Mg4P6N12S in I-43m, N-site vacancy by DD-RSH-CAM -> (-2/-1) CTL above the VBM 7.24 eV, (-2/-1) CTL below the CBM 0.33 eV
Mg2ZnSe2S in Cmc21, Ni-for-Mg substitution by HSE06 -> (0/+1) CTL above the VBM 0.01 eV, (0/+1) CTL below the CBM 3.52 eV, (-1/0) CTL above the VBM 2.51 eV, (-1/0) CTL below the CBM 1.02 eV
MgSn(BO3)2 in R-3, interstitial H by r2SCAN with HSE06 band edges -> (-1/+1) CTL above the VBM 4.47 eV, (-1/+1) CTL below the CBM 1.37 eV
AsS in Pbcn, P-for-S substitution, Wyckoff 8d, x = 0.12, y = 0.07, z = 0.67 by HSE06 -> (-1/+1) CTL above the VBM 0.19 eV, (-1/+1) CTL below the CBM 1.02 eV
andalusite (Al2SiO5), P-for-Si substitution by DD-RSH-CAM -> (-1/+1) CTL above the VBM 7.70 eV, (-1/+1) CTL below the CBM 1.69 eV
Ba3SnTeS4 in Cmcm, Sn-site vacancy by HSE06 -> (-4/-2) CTL above the VBM 1.76 eV, (-4/-2) CTL below the CBM 1.00 eV
Na3SiSe4 in P21/c, Na vacancy, site 4e at 0.43 0.61 0.48 by r2SCAN+rVV10 with HSE06 band edges (remark: further charges may be stable) -> (-1/0) CTL above the VBM 1.00 eV, (-1/0) CTL below the CBM 1.74 eV
Ca2SnO4 in Pbam, O self-interstitial by HSE06 -> (+1/+2) CTL above the VBM 0.63 eV, (+1/+2) CTL below the CBM 3.90 eV, (0/+1) CTL above the VBM 1.01 eV, (0/+1) CTL below the CBM 3.53 eV, (-2/0) CTL above the VBM 2.98 eV, (-2/0) CTL below the CBM 1.55 eV